Computed values

tetragonal Ni2Pd9Pt (P4/mmm) by r2SCAN -> fractional change in magnetic moment per fractional change in volume 0.64, K 185 GPa
monoclinic Sr2Ca3LaTe6 (C2/m) by r2SCAN+rVV10 -> ωp 2.29 eV, √⟨v_F²⟩ 5.36 ×10⁵ m/s, figure of merit ρ0λ 51.5 ×10⁻¹⁶ Ω m², ωp,min 1.97 eV, largest principal value of ωp 2.52 eV, resistivity scaling figure of merit ρλ for the best axis 44.6 ×10⁻¹⁶ Ω m²
trigonal Tl2PdPt3S6 (P-3m1) by r2SCAN -> splitting of the top two valence bands 0.42 eV
tetragonal ZrTiZnAl (P4mm) by r2SCAN -> EFG tensor eigenvalue Vzz for Zr 2.50 ×10²¹ V/m², EFG asymmetry (Zr) 0.00, absolute value of the nuclear quadrupole coupling constant of zirconium 10.7 MHz, position of the highest-frequency peak in the zirconium NQR spectrum 3.20 MHz, EFG tensor eigenvalue Vzz for Ti 1.38 ×10²¹ V/m², EFG asymmetry (Ti) 0.00